monoclinic Y₂Ru₂Si₂C [C2/m] was studied in DFT (r2SCAN), where its interband ε2 (0.5 eV) equals 26, its interband ε2 (0.75 eV) equals 32, its interband ε2 (1 eV) equals 32, its interband ε2 (1.25 eV) equals 25, its interband ε2 (1.5 eV) equals 19 and its interband ε2 (2 eV) equals 15.

tetragonal NbAgZn₆ [P4/mmm] was studied in DFT (r2SCAN), where its interband ε2 (3 eV) equals 19 and its interband ε2 (5 eV) equals 11.

orthorhombic Y₂NiRh₂Si₃ [Amm2] was studied in DFT (r2SCAN), where its interband ε2 (0.5 eV) equals 58, its interband ε2 (0.75 eV) equals 37, its interband ε2 (1 eV) equals 32, its interband ε2 (1.25 eV) equals 26, its interband ε2 (1.5 eV) equals 19 and its interband ε2 (2 eV) equals 15.

Within DFT (r2SCAN), monoclinic La₂Ni₂Ga₃ [C2/m] is found to have an interband ε2 (3 eV) of 12 and an interband ε2 (5 eV) of 7.2.

Within DFT (r2SCAN), tetragonal CuAg₄ [P4/nmm] is found to have an interband ε2 (3 eV) of 2.1 and an interband ε2 (5 eV) of 4.1.

Within DFT (r2SCAN), orthorhombic Sc₃Ge₇ [Cmmm] is found to have an interband ε2 (3 eV) of 20 and an interband ε2 (5 eV) of 9.0.

Within DFT (r2SCAN), Ta3VCr7Al [P3m1] is found to have an interband ε2 (0.5 eV) of 68, an interband ε2 (0.75 eV) of 60, an interband ε2 (1 eV) of 53, an interband ε2 (1.25 eV) of 44, an interband ε2 (1.5 eV) of 37 and an interband ε2 (2 eV) of 34.

orthorhombic CuCoTiS₄ [Imma] was studied in DFT (r2SCAN), where its interband ε2 (0.5 eV) equals 14, its interband ε2 (0.75 eV) equals 16, its interband ε2 (1 eV) equals 13, its interband ε2 (1.25 eV) equals 9.1, its interband ε2 (1.5 eV) equals 9.5 and its interband ε2 (2 eV) equals 14.

Within DFT (r2SCAN), Ca2AgAu6 [P-3m1] is found to have an interband ε2 (3 eV) of 6.8 and an interband ε2 (5 eV) of 5.3.

monoclinic NbNi₄Al [C2/m] was studied in DFT (r2SCAN), where its interband ε2 (3 eV) equals 28 and its interband ε2 (5 eV) equals 8.3.

trigonal Li₂ZrAs₂ [P3̄m1] was studied in DFT (r2SCAN), where its interband ε2 (3 eV) equals 5.0 and its interband ε2 (5 eV) equals 9.3.

trigonal Sc₃TiSn₂C₂ [P3m1] was studied in DFT (r2SCAN), where its interband ε2 (3 eV) equals 12 and its interband ε2 (5 eV) equals 9.5.

Within DFT (r2SCAN), tetragonal Zr₅H₈ [I4/m] is found to have an interband ε2 (3 eV) of 10 and an interband ε2 (5 eV) of 6.9.

Within DFT (r2SCAN), monoclinic Ca₄Cu₂Zn₃ [C2/m] is found to have an interband ε2 (3 eV) of 3.9 and an interband ε2 (5 eV) of 3.3.

orthorhombic Mo₂Ni₆P₃ [Pmmn] was studied in DFT (r2SCAN), where its interband ε2 (3 eV) equals 14 and its interband ε2 (5 eV) equals 8.6.

BaPdZnIn [R3m] was studied in DFT (r2SCAN), where its interband ε2 (0.5 eV) equals 61, its interband ε2 (0.75 eV) equals 39, its interband ε2 (1 eV) equals 23, its interband ε2 (1.25 eV) equals 21, its interband ε2 (1.5 eV) equals 18 and its interband ε2 (2 eV) equals 9.2.

Within DFT (r2SCAN), hexagonal LaNiCu [P6̄m2] is found to have an interband ε2 (0.5 eV) of 51, an interband ε2 (0.75 eV) of 43, an interband ε2 (1 eV) of 31, an interband ε2 (1.25 eV) of 29, an interband ε2 (1.5 eV) of 30 and an interband ε2 (2 eV) of 22.

Within DFT (r2SCAN), hexagonal Ti₄C₂AsS [P6̄m2] is found to have an interband ε2 (3 eV) of 12 and an interband ε2 (5 eV) of 12.

Mg2In5Ga [Cmcm] was studied in DFT (r2SCAN), where its interband ε2 (3 eV) equals 6.0 and its interband ε2 (5 eV) equals 1.2.

Zr2CuSi4 [Cmcm] was studied in DFT (r2SCAN), where its interband ε2 (3 eV) equals 17 and its interband ε2 (5 eV) equals 14.

Within DFT (r2SCAN), trigonal BaSrPd₂P₂ [P3̄m1] is found to have an interband ε2 (3 eV) of 4.1 and an interband ε2 (5 eV) of 6.0.

Within DFT (r2SCAN), rhombohedral SrNiIrZn [R3m] is found to have an interband ε2 (0.5 eV) of 22, an interband ε2 (0.75 eV) of 47, an interband ε2 (1 eV) of 36, an interband ε2 (1.25 eV) of 21, an interband ε2 (1.5 eV) of 16 and an interband ε2 (2 eV) of 12.

Within DFT (r2SCAN), tetragonal Sc₃Pd₄Ga [P4/mmm] is found to have an interband ε2 (0.5 eV) of 73, an interband ε2 (0.75 eV) of 48, an interband ε2 (1 eV) of 26, an interband ε2 (1.25 eV) of 17, an interband ε2 (1.5 eV) of 10 and an interband ε2 (2 eV) of 5.2.

tetragonal La₂IrAu₃Ge₄ [P4mm] was studied in DFT (r2SCAN), where its interband ε2 (3 eV) equals 11 and its interband ε2 (5 eV) equals 8.3.

tetragonal CaCu₉Ge₄ [I4/mcm] was studied in DFT (r2SCAN), where its interband ε2 (0.5 eV) equals 35, its interband ε2 (0.75 eV) equals 44, its interband ε2 (1 eV) equals 50, its interband ε2 (1.25 eV) equals 50, its interband ε2 (1.5 eV) equals 40 and its interband ε2 (2 eV) equals 30.

monoclinic Ba₆S₅F [C2/m] was studied in r²SCAN+rVV10, where its interband ε2 (3 eV) equals 0.05 and its interband ε2 (5 eV) equals 3.0.

AuTaTe5 [Cmcm] was studied in r²SCAN+rVV10, where its interband ε2 (3 eV) equals 10 and its interband ε2 (5 eV) equals 9.7.

tetragonal BaAg₆Bi₂ [P4/mmm] was studied in r²SCAN+rVV10, where its interband ε2 (0.5 eV) equals 26, its interband ε2 (0.75 eV) equals 28, its interband ε2 (1 eV) equals 27, its interband ε2 (1.25 eV) equals 22, its interband ε2 (1.5 eV) equals 17 and its interband ε2 (2 eV) equals 9.3.

Au3SiBi [Imma] was studied in DFT (r2SCAN), where its interband ε2 (0.5 eV) equals 30, its interband ε2 (0.75 eV) equals 30, its interband ε2 (1 eV) equals 39, its interband ε2 (1.25 eV) equals 39, its interband ε2 (1.5 eV) equals 30 and its interband ε2 (2 eV) equals 24.

Within DFT (r2SCAN), tetragonal Ta₂W₃ [P4/mmm] is found to have an interband ε2 (3 eV) of 18 and an interband ε2 (5 eV) of 21.

tetragonal CaCu₂Ga₂ [P4/nmm] was studied in DFT (r2SCAN), where its interband ε2 (3 eV) equals 4.6 and its interband ε2 (5 eV) equals 6.4.

Within DFT (r2SCAN), eta-phase Ti₄Fe₂O is found to have an interband ε2 (3 eV) of 19 and an interband ε2 (5 eV) of 8.3.